Computed values

With r2SCAN+rVV10, we obtain for the sodium thallium tin bromide NaTlSnBr6 (space group P-31c, #163) an average electron effective mass of 1.80 mₑ.
With r²SCAN, we obtain for intermetallic CaRuGa (space group P4/nmm, #129) a 450 nm reflectance of 41 %, a 550 nm reflectance of 44 %, a 633 nm reflectance of 42 % and a 650 nm reflectance of 42 %.
Calculations on the yttrium osmium oxide Y6OsO12 (space group R-3, #148) with r²SCAN yield a magnetization M of 0.00 μB per atom.
With r²SCAN, we obtain for Fe5ZnGa2 (space group I4/mmm) a cell volume per atom of 12.5 A^3/atom.
Calculations on Cs2Zn2Si8O19 (space group C2, #5) with r²SCAN yield an electron density-of-states effective mass of 0.51 mₑ, a Nc at 300 K of 9.2e+18 per cm³, a ΔE to next CB of 1.32 eV, an effective mass (holes) of 8.7 mₑ, a valence-band density-of-states effective mass of 11 mₑ and an effective valence band density of states (300 K) of 8.6e+20 per cm³.
Calculations on the strontium iron rhodium oxide Sr3Fe2RhO9 (space group P-3m1, #164) with r2SCAN+U yield a splitting between the top valence band and the next same-spin band of 0.00 eV.
Calculations on Rb2YPuSe4 (space group P2/m) with r2SCAN+rVV10 yield a computed minimum direct energy gap of 0.84 eV and a computed band-gap energy (incl. SOC) of 0.64 eV.
With r²SCAN, we obtain for the palladium telluride Pd5Te (space group C2/m, #12) a cell volume per atom of 16.2 A^3/atom.